Computed values

crystal  method  remark  energy relative to the rock-salt phase [meV per atom]
h-magnesium oxide  DFT (LDA)  doubtful: it includes the strain energy of another functional's geometry  79.67